Calculated properties

SrMg2FeH8 (P-3m1), (10-10) surface, 3.9 Å film; MS2 (remark: doubtful: it includes the strain energy of another functional's geometry); surface energy: 0.54 J/m²
tetragonal SrCu2Sb2 (P4/nmm, no. 129), (100) slab, t_film = 6.8 Å; PET-OMAD-S (machine-learned potential); surface energy: 0.62 J/m²
rhombohedral Cd5S2SeTe2 (R3m, no. 160), (11-20) slab, t_film = 6.5 Å; PET-MAD-S 1.6 (machine-learned potential); surface energy: 0.34 J/m²
trigonal CaGaGeH (P3m1, no. 156), (11-20) slab, t_film = 8.3 Å; DFT-r2SCAN; surface energy: 0.86 J/m²
TaGe2 (P6222), (0001) surface, 17.9 Å film; DFT-PBE (remark: doubtful: it includes the strain energy of another functional's geometry); surface energy: 1.65 J/m²
cubic GeSb (Fm-3m, no. 225), (001) slab, t_film = 8.6 Å; MS2 (remark: doubtful: it includes the strain energy of another functional's geometry); surface energy: 0.46 J/m²
tetragonal CuPt (P4/mmm, no. 123), (110) slab, t_film = 9.8 Å; DFT-PBE; surface energy: 1.70 J/m²
Fe2CoAg (Pmmm), (110) surface, 8.6 Å film; DFT-PBE; surface energy: 1.56 J/m²
LiNbO3-type LiTaO3, (11-20) slab, t_film = 7.7 Å; DFT-PBEsol; surface energy: 1.45 J/m²
1T-NiTe2, (11-20) slab, t_film = 9.7 Å; DFT-PBE; surface energy: 0.52 J/m²
hexagonal TiMoN2 (P-6m2, no. 187), (11-20) slab, t_film = 4.3 Å; MACE-MPA-0 (machine-learned potential); surface energy: 2.17 J/m²
Heusler ScCu2In, (110) slab, t_film = 9.1 Å; PET-OMat-S (machine-learned potential); surface energy: 1.26 J/m²
monoclinic HfZrO4 (P2_1/m, no. 11), (010) slab, t_film = 7.1 Å; DFT-PBE (remark: doubtful: it includes the strain energy of another functional's geometry); surface energy: 0.93 J/m²
tetragonal NiFe (P4/mmm, no. 123), (110) slab, t_film = 3.4 Å; DFT-PBE (remark: doubtful: it includes the strain energy of another functional's geometry); surface energy: 2.49 J/m²
orthorhombic HfSnO4 (Cmmm, no. 65), (100) slab, t_film = 10.3 Å; SevenNet-0+D3(BJ) (machine-learned potential); surface energy: 1.24 J/m²
Ti2CN (R-3m), (11-20) surface, 4.5 Å film; DFT-PBEsol; surface energy: 3.64 J/m²